Simulation summary

1. BeCd3S2Se2 (space group R3m, rhombohedral): SG4 (remark: doubtful) mean high-frequency relative permittivity 6.776, n∞ (orientational average) 2.603
2. ordered In0.25Ga0.25Al0.5N (space group P-42m, tetragonal), at p = 10 GPa: r2SCAN cell volume per atom 11.3 Å3/atom
3. ordered Cd0.75Zn0.25Se (space group Cm, monoclinic): HSE06 computed bandgap energy 1.63 eV
4. CsF7LuY (space group Amm2, orthorhombic): SOGGA (remark: doubtful) mh* (harmonic average over directions) 6.080 mₑ
5. ordered CsCuTe0.75Se0.25 (space group Cm, monoclinic): r2SCAN maximum phonon frequency at Γ (simulation cell) 305.0 1/cm, ΔE_mix vs. Cmcm CsCuSe and Cmcm CsCuTe 3.683 meV atom⁻¹
6. CSe (space group Pnma, orthorhombic): rVV10 computed bandgap energy 1.94 eV
7. Z-phase TaCrN (space group P4/nmm): PBEsol (remark: without LO-TO splitting) ω_max(Γ) 591 1/cm
8. Na2WOCl5 (space group I4mm): MACE-MPA-0 (machine-learned potential) (remark: without LO-TO splitting) ω_max(Γ) 868 1/cm
9. ordered Mo0.75W0.25Se3 (space group R-3, rhombohedral): HSE06 E_f -0.21 eV/atom
10. Cu2EuSn2 (space group C2/m, monoclinic), lattice parameters set to CaCu2Sn2 values: PBEsol magnetic moment per atom 1.37 μB/atom
11. AuNi5 (space group P4/mmm, tetragonal): PBEsol+DMFT maximum dynamically screened moment of a d shell in the paramagnetic state 0.378 Bohr magnetons, largest instantaneous d-shell magnetic moment 1.041 Bohr magnetons, effective mass enhancement 2.525
12. AlCV2 MAX phase: LDA computed bandgap energy 0.00 eV; vs experiment: band gap 0 eV (MAX phase, a metal, no gap)